DFT results

* the reaction CH2NH2* → CH2NH* + H* on Si-terminated MnP-type RhSi(011) (axes b < a < c): optB88-vdW//rev-vdW-DF2 (remark: not checked against measurements) ΔE_rxn (species adsorbed separately) 0.14 eV
* Ir(111) with 3.9 Br per nm² on its terrace, etch step *IrBr + *Br → IrBr2(g) (the Ir is an adatom, and takes Br from the terrace), 1.02 nm² cell: rev-vdW-DF2//r2SCAN+rVV10 (remark: not checked against measurements; its electronic state is in doubt; the open-shell product is less sure) reaction energy to the separated products 4.58 eV, E_des(product) 4.69 eV
* non-crystalline SiBCN with 8 atom % H (represented by Si28B24N54C8H10), reaction Si-N + NH3 → Si-NH2 + H-N of one molecule with one Si-N bond, one typical site with d(Si–N) = 1.74 Å, CN(attacked Si) = 4 N, CN(leaving N) = 1 B + 2 Si, angles at N = 116° and 121° to this bond: rev-vdW-DF2 on r2SCAN+rVV10 geometries (remark: the same calculation in r2SCAN+rVV10 missed its lab check on reaction energies; the glass is a bond-switching model; other bonds change too; this glass's gap and easiest reactions may be those of defects; the attacked bond doesn't fully break) reaction energy ΔE referenced to the isolated molecule and the bare glass, negative if favorable 1.58 eV
* CH3* dissociation to CH2* + H* over ε-TaN(10-11) with N termination: rev-vdW-DF2 (remark: not checked against measurements) ΔE_rxn (species adsorbed separately) -0.65 eV
* the reaction Mo(C2H5)Cp2Cl* + H* → MoCp2Cl* + C2H6* on Mo(110): optB88-vdW//rev-vdW-DF2 (remark: this method puts whole depositions too far uphill) ΔE_rxn (species adsorbed separately) 0.08 eV
* reaction TiH(N(CH3)2)2Cl* + H* → Ti(N(CH3)2)2Cl* + H2* on Al-terminated Al3Ti(110): optB88-vdW//rev-vdW-DF2 (remark: this method puts whole depositions too far uphill) ΔE_rxn (species adsorbed separately) 0.51 eV
* HfO2(001) (monoclinic phase, bare surface), etch step CCl4(g) → CCl3 (near the surface, with no covalent bond to it) + Cl (on 2 Hf), where the CCl3 is held as a cation (CCl4 breaking its C-Cl bond), in-plane supercell area: 1.06 nm2: HSE06-D3(BJ)//r2SCAN+rVV10 (remark: not checked against measurements; the product is barely a minimum; the surface is metastable, as it has a lower form) reaction energy ΔE_r from the isolated reactants to the product 0.09 eV
* vitreous Ta2O5, reaction Ta-O + H2O → Ta-OH + H-O of one molecule with one Ta-O bond, one bond selected for low E_product, r = 1.92 Å, θ(Ta–O–Ta) = 143°, nearest neighbors of attacked Ta: 6 O, of leaving O: 2 Ta: rev-vdW-DF2 on r2SCAN+rVV10 geometries (remark: the same calculation in r2SCAN+rVV10 missed its lab check on reaction energies; a learned potential made the glass; other bonds change too; the search is unsure in glasses with a metal; the attacked bond doesn't fully break) reaction energy ΔE referenced to the isolated molecule and the bare glass, negative if favorable -1.11 eV
* Ta(CH3CH(CH2)CH3)Cl4* → Ta(CH3C(CH2)CH3)Cl4* + H* on the Al-terminated Al3Ta(110) surface: rev-vdW-DF2 (remark: this method puts whole depositions too far uphill) ΔE_rxn (species adsorbed separately) 0.61 eV
* reaction Mo(NH2)(Cp)* → MoCp(NH)* + H* on Mo/N-terminated β-Mo2N(001): r2SCAN+rVV10//rev-vdW-DF2 (remark: this method puts whole depositions too far uphill) ΔE_rxn (species adsorbed separately) -0.35 eV
* SiHCl* dissociation to SiCl* and H* on Mo/Si-terminated t-MoSi2(110): RPBE//rev-vdW-DF2 (remark: not checked against measurements) ΔE_rxn (species adsorbed separately) 0.07 eV
* reaction CCHCHCHCH(C)O* + O* → CCHCCHCH(C)O* + OH* on the Ru(10-15) surface: rev-vdW-DF2 (remark: not checked against measurements) ΔE_rxn (species adsorbed separately) 0.82 eV
* the reaction CH3CH2CH3* → CH3CH2CH2* + H* on Co/Si-terminated CoSi(100): r2SCAN+rVV10//rev-vdW-DF2 (remark: not checked against measurements; the slab's lower magnetic state isn't used) ΔE_rxn (species adsorbed separately) -0.04 eV
* splitting of chemisorbed MoO2I into adsorbed MoOI and an oxygen adatom on Si-terminated Mo3Si(110): rev-vdW-DF2 (remark: this method puts whole depositions too far uphill) ΔE_rxn (species adsorbed separately) 0.22 eV
* reaction Ir(CH2CHCH2)(CH2CHCH)* → Ir(CH2CHCH2)* + CH2CHCH* on Si-terminated IrSi(011) (axes b < a < c): rev-vdW-DF2 (remark: this method puts whole depositions too far uphill) ΔE_rxn (species adsorbed separately) -0.38 eV
* H-terminated Si0.5Ge0.5(100)-(2×1) with one H per dimer atom, etch step (*Si)SiF3 + HF(g) + H2O(g) → *SiH + H2O(g) + SiF4(g) (HF breaking the last Si-Si back bond, with H2O as the proton's relay; once the site has reacted with 2 HF), Si site with initial bond lengths Si–F 1.58, 1.59, 1.59 Å and Si–Si 2.33 Å, 2.33 Å bond cleaved, 1.22 nm² cell: r2SCAN+rVV10 (remark: not checked against measurements; may include the relief of strain in an etched pit; one random arrangement of the alloy) relative energy of the separated products (separated reactants = 0) -1.43 eV, reaction energy ΔE_r (free reactants to adsorbed products, desorption excluded) -2.08 eV, energy change on desorption of both gaseous product molecules 0.66 eV
* clean Si0.75Ge0.25(001)-(2×1) with a_in-plane = a_Si (ε = −1.0%), reaction AsH3(g) → AsH2* + H* (dissociative adsorption) at the two atoms of one dimer (bare Ge and bare Ge), 2.36 nm² simulation cell: HSE06-D3(BJ)//r2SCAN+rVV10 (remark: not checked against measurements; one random arrangement of the alloy) overall reaction energy, from the separated reactants to the product -1.89 eV
* the reaction CHNH* → CNH* + H* on Ni/Si-terminated NiSi(010) (axes b < a < c): RPBE//rev-vdW-DF2 (remark: not checked against measurements) ΔE_rxn (species adsorbed separately) 0.61 eV
* reaction Cu(Cp)* + H* → Cu* + CpH* on Al-terminated θ-CuAl2(001): rev-vdW-DF2 (remark: this method puts whole depositions too far uphill; the surface itself rearranges) ΔE_rxn (species adsorbed separately) -0.35 eV
* H* + RuH2(PF3)4* → H2* + RuH(PF3)4* on Ru/Si-terminated CsCl-type RuSi(110): optB88-vdW//rev-vdW-DF2 (remark: this method puts whole depositions too far uphill) ΔE_rxn (species adsorbed separately) -0.03 eV
* reaction Ti(N(CH3)2)2NCl* → Ti(N(CH3)2)2N* + Cl* on N/Ti-terminated TiN(100): r2SCAN+rVV10//rev-vdW-DF2 (remark: this method puts whole depositions too far uphill) ΔE_rxn (species adsorbed separately) 0.66 eV
* (110) face of silicon in which every outermost atom carries one hydrogen atom, reaction SiH4 → SiH3* + H* (opening one of the surface's Si-Si bonds), 1.25 nm² periodic slab model: optB88-vdW//r2SCAN+rVV10 (remark: not checked against measurements) reaction energy from the separated reactants to the adsorbed products 0.86 eV
* CH2CH* → CH2C* + H* on Al/Ir-terminated IrAl(110): RPBE//rev-vdW-DF2 (remark: not checked against measurements) ΔE_rxn (species adsorbed separately) 0.02 eV
* NH2/NH-terminated amorphous Si3N4 (4.3 NH2/nm², 4.3 NH/nm²), reaction N-H* + HfCl4 → N-HfCl3* + HCl at a full inhibitor layer of hexafluoroacetylacetone (enol) (bound by Hhfac + NH2* → C5HO2F6* + NH3; 1.7 per nm²), less one molecule per cell,, 1.16 nm² periodic slab model: rev-vdW-DF2//r2SCAN+rVV10 (remark: not checked against measurements; its edge-sharing tetrahedra may be unusually reactive; one patch of a glass that a learned potential made; the slab has a lower form) overall energy change of reaction from isolated reactants to isolated products -0.01 eV
* dissociation of adsorbed Ni(NO) into adsorbed Ni and adsorbed NO on the Si-terminated NiSi2(111) surface: rev-vdW-DF2 (remark: this method puts whole depositions too far uphill; the surface itself rearranges) ΔE_rxn (species adsorbed separately) -0.19 eV
* a-MoO3 surface (4.1 OH nm⁻²) representing the native oxide of molybdenum, reaction MoOF4 → MoOF3* + F*, 1.46 nm² periodic slab model: HSE06-D3(BJ)//r2SCAN+rVV10 (remark: not checked against measurements; one patch of a glass that a learned potential made) reaction energy from the separated reactants to the adsorbed products -0.77 eV
* the reaction PO* → O* + P* on Si-terminated PtSi(011) (axes b < a < c): RPBE//rev-vdW-DF2 (remark: not checked against measurements; the surface itself rearranges) ΔE_rxn (species adsorbed separately) 0.68 eV
* amorphous Al2O3 surface with an OH density of 7.2 nm⁻², reaction O-H* + PCl3 → O-PCl2* + HCl, 1.11 nm² periodic slab model: ωB97M-V//r2SCAN+rVV10 (remark: not checked against measurements; one patch of a glass that a learned potential made; other bonds change too; the slab has a lower form) reaction energy from the separated reactants to the adsorbed products -1.77 eV, overall energy change of reaction from isolated reactants to isolated products -1.30 eV, energy of desorption of the volatile product 0.47 eV
* clean platinum (111) surface, reaction HfCp2Cl2 → C10H9Cl2Hf* + H* (by C-H scission; HfCp2Cl2 = dichlorobis(cyclopentadienyl)hafnium), 1.07 nm² periodic slab model: optB88-vdW//r2SCAN+rVV10 (remark: not checked against measurements; its electronic state is in doubt) ΔE, separated reactants → adsorbed products, annealed surface -1.36 eV
* elementary step Al(N(CH3)2)3Cl* → Al(N(CH3)2)2Cl* + N(CH3)2* over the Al-terminated (100) surface of RuAl: rev-vdW-DF2 (remark: this method puts whole depositions too far uphill) ΔE_rxn (species adsorbed separately) -0.11 eV
* CH3N(CH)CH2CN(CH3)CH3(a) → CH3N(CH)CH2CN(CH2)CH3(a) + H(a) on the Co(0001) facet: r2SCAN+rVV10//rev-vdW-DF2 (remark: not checked against measurements; its magnetic state may differ from rev-vdW-DF2's) ΔE_rxn (species adsorbed separately) -0.14 eV
* SiH2F2* ⟶ SiHF2* + H* at the Ni-terminated (100) facet of δ-phase Ni2Si (lattice constants b < a < c): rev-vdW-DF2 (remark: not checked against measurements) ΔE_rxn (species adsorbed separately) 0.05 eV